DFT-r2SCAN gives zinc-blende GaSb [F-43m] (+2% biaxial strain in the (001) plane) an energy difference ΔE with respect to the unstrained lattice of 6.393 meV atom⁻¹ and an average of the two in-plane principal stresses (tension taken as positive) of 1.677 GPa. PET-OMAD-S (machine-learned potential) gives cubic antiperovskite Ca₃NSb (-1% biaxial strain in the (111) plane) an energy difference ΔE with respect to the unstrained lattice of 2.073 meV atom⁻¹ and an average of the two in-plane principal stresses (tension taken as positive) of -1.514 GPa. PW91 predicts that zinc-blende ZnS [F-43m] (-2.4% uniaxial strain along [111]) has an energy difference ΔE with respect to the unstrained lattice of 4.402 meV atom⁻¹ and a uniaxial stress σ (positive in tension) of -2.768 GPa. bond-order (force field) gives zinc-blende CdSe [F-43m] (+1% biaxial strain in the (001) plane) an energy difference ΔE with respect to the unstrained lattice of 1.061 meV atom⁻¹ and an average of the two in-plane principal stresses (tension taken as positive) of 0.606 GPa. PET-OMat-S (machine-learned potential) predicts that Mg₂Si (magnesium silicide) [No. 225] (+1.5% uniaxial strain along [001]) has an energy difference ΔE with respect to the unstrained lattice of 1.781 meV atom⁻¹ and a uniaxial stress σ (positive in tension) of 1.729 GPa. PET-OMat-S (machine-learned potential) gives antiperovskite MgCNi₃ (-3.6% biaxial strain in the (001) plane) an energy difference ΔE with respect to the unstrained lattice of 36.43 meV atom⁻¹ and an average of the two in-plane principal stresses (tension taken as positive) of -15.80 GPa. PBEsol+D3 predicts that ordered Mg₀.₅Zn₀.₅O [No. 156] (+1.5% uniaxial strain along [0001]) has an energy difference ΔE with respect to the unstrained lattice of 0.550 meV atom⁻¹ and a uniaxial stress σ (positive in tension) of 1.002 GPa. SevenNet-l3i5 (machine-learned potential) gives Al (aluminum) (-0.8% biaxial strain in the (111) plane) an energy difference ΔE with respect to the unstrained lattice of 0.506 meV atom⁻¹ and an average of the two in-plane principal stresses (tension taken as positive) of -0.624 GPa. MACE-MPA-0 (machine-learned potential) predicts that BaCO₃ (barium carbonate) [No. 160] (+4.5% uniaxial strain along [0001], other dimensions held) has an energy difference ΔE with respect to the unstrained lattice of 4.901 meV atom⁻¹ and a uniaxial stress σ (positive in tension) of 2.209 GPa. DFT-PBEsol predicts that hexagonal lithium phosphide [No. 194] (+1% biaxial strain in the (0001) plane) has an energy difference ΔE with respect to the unstrained lattice of 0.807 meV atom⁻¹ and an average of the two in-plane principal stresses (tension taken as positive) of 1.198 GPa. SevenNet-l3i5 (machine-learned potential) predicts that rutile-type ruthenium dioxide (+1% uniaxial strain along [001]) has an energy difference ΔE with respect to the unstrained lattice of 0.927 meV atom⁻¹ and a uniaxial stress σ (positive in tension) of 2.789 GPa. GFN1-xTB (tight binding) predicts that zinc-blende AlAs [F-43m] (-2.4% uniaxial strain along [110]) has an energy difference ΔE with respect to the unstrained lattice of 3.253 meV atom⁻¹ and a uniaxial stress σ (positive in tension) of -2.035 GPa. PET-OMat-S (machine-learned potential) gives rock-salt LuS [Fm-3m] (+1.5% biaxial strain in the (001) plane) an energy difference ΔE with respect to the unstrained lattice of 6.081 meV atom⁻¹ and an average of the two in-plane principal stresses (tension taken as positive) of 3.218 GPa. DFT-r2SCAN predicts that rutile germanium dioxide [No. 136] (-0.5% biaxial strain in the (001) plane) has an energy difference ΔE with respect to the unstrained lattice of 0.789 meV atom⁻¹ and an average of the two in-plane principal stresses (tension taken as positive) of -2.233 GPa. PET-OMAD-S (machine-learned potential) predicts that alpha-Sn [Fd-3m] (-3% biaxial strain in the (001) plane) has an energy difference ΔE with respect to the unstrained lattice of 10.84 meV atom⁻¹ and an average of the two in-plane principal stresses (tension taken as positive) of -1.591 GPa. MACE-MPA-0 (machine-learned potential) predicts that SrHgO₂ [No. 166] (-0.75% biaxial strain in the (0001) plane) has an energy difference ΔE with respect to the unstrained lattice of 0.660 meV atom⁻¹ and an average of the two in-plane principal stresses (tension taken as positive) of -0.670 GPa.